{"formula": "Zn2CdS3", "sg": "#160", "case": "substitutional Ga on the Zn site (site 1 of 2), 1 in 8", "xc": "B1WC", "calculated maximum gap around the Fermi energy [eV]": 1.506, "calculated energy separation between the highest filled and lowest empty states [eV]": 0.000}
{"formula": "CuCeCsS3", "sg": "#63", "case": "substitutional Rb on the Cs site, 25% Rb", "xc": "HSE06", "calculated maximum gap around the Fermi energy [eV]": 1.903, "calculated energy separation between the highest filled and lowest empty states [eV]": 1.903}